Computed values

C12H6N2O9Re2 (P-1)
functional: r2SCAN+rVV10
mean Bader atomic volume of rhenium: 15.2 Å3
mean Bader atomic volume of carbon: 10.0 Å3
mean Bader atomic volume of oxygen: 19.5 Å3
mean Bader atomic volume of nitrogen: 13.9 Å3
mean Bader atomic volume of hydrogen: 5.6 Å3

Pd2Pt2Au3 (C2/m)
functional: DFT (r2SCAN)
mean Bader atomic volume of palladium: 14.7 Å3
mean Bader atomic volume of platinum: 16.7 Å3
mean Bader atomic volume of gold: 16.6 Å3

Ag1 Cl6 Cu1 Np1 (P-31c)
functional: r2SCAN+U+rVV10
mean Bader atomic volume of silver: 18.9 Å3
mean Bader atomic volume of copper: 12.3 Å3
mean Bader atomic volume of neptunium: 18.3 Å3
mean Bader atomic volume of chlorine: 27.9 Å3

SrRh6SiAs3 (P-6m2)
functional: DFT (r2SCAN)
mean Bader atomic volume of strontium: 15.8 Å3
mean Bader atomic volume of rhodium: 16.1 Å3
mean Bader atomic volume of silicon: 9.7 Å3
mean Bader atomic volume of arsenic: 16.1 Å3